DFT results

| Formula | Case | Theory | Result |
|---|---|---|---|
| gaseous Ga(NEtMe)2⁺ | singlet, cation of: bis(ethylmethylamido)gallium | ωB97X-D3(BJ) | Ga–N interatomic distance (central atom to ligand) 1.750 Å; N-Ga-N bond angle 176 degrees |
| transition state in the aqueous cleavage of the Ga-N bond of [Ga(OH)3-NH2]⁻ (a cluster model of GaN in an alkali) by water | 3 further explicit waters, in pure water, hydrolysis; at this point: Ga-N breaks | B3LYP-D4/C-PCM | interatomic distance r(Ga-N) for the bond to the departing group 2.925 Å; absolute value of the imaginary frequency 93 cm⁻¹ |